First-principles data

Compound & Symmetry & Theory & Result \\
\hline
RbURuO$_{6}$ & Imma, No. 74 & DFT-HSE06 & theoretical minimum direct energy gap 2.16 eV \\
CeIn2GaI6 & R3 & r2SCAN+U & theoretical minimum direct energy gap 1.78 eV; theoretical SOC-corrected band gap 1.66 eV \\